First-principles data

crystal  system  functional  remark  initial-state In 1s binding energy relative to the average for indium in the defect-free film [eV]  initial-state indium 1s core-electron binding energy minus that of the same atom without the defect [eV]
melt-quenched amorphous InGaZnO<sub>4</sub> (quench rate 270 K/ps)  In atom (bonded to 5 O; 3.11 Å from the defect) at an O vacancy holding one H (charge +1; as H on metal; the missing O was bonded to 2 In and 1 Ga; nearest metals Ga at 1.9 Å, In at 2.3 Å, In at 2.6 Å, Zn at 2.8 Å and In at 3.1 Å)  r2SCAN  not checked against measurements; a learned potential made the glass; without the cell's charged background, about 0.2 eV higher per unit of positive charge; with the core hole its sign may differ  0.46  0.39